Calculated properties

The (112) surface of CaNi2SiP [P4/nmm] (no spin) was studied in DFT-r2SCAN, where its work function equals 3.92 eV.